Calculated properties

## 4H-silicon carbide, Os_Si, 4H polytype, charge +1, spin 1/2, on the quasi-cubic site of Si, about Cs symmetry, nucleus: C with 4 Si at 1.87 to 1.89 Å, 4.38 Å from the atom with the most spin, mean of 2 alike
HSE results
A_iso(¹³C): 2.18 MHz
dipolar ¹³C hyperfine coupling constant T (A∥ = a_iso + 2T): 0.87 MHz
integrated spin magnetization in the atom's Voronoi volume: 0.007 electrons
spin-up minus spin-down p occupation in the atom's PAW sphere: 0.004 electrons

## cubic diamond (carbon), nearest-neighbor Al_C–V_C pair, charge -1, spin 1, about D3d symmetry, nucleus: C with 4 C at 1.54 to 1.55 Å, 2.46 Å from the atom with the most spin, mean of 6 alike
HSE results
A_iso(¹³C): 5.02 MHz
dipolar ¹³C hyperfine coupling constant T (A∥ = a_iso + 2T): 1.09 MHz
integrated spin magnetization in the atom's Voronoi volume: 0.015 electrons
spin-up minus spin-down s occupation in the atom's PAW sphere: 0.002 electrons
spin-up minus spin-down p occupation in the atom's PAW sphere: 0.010 electrons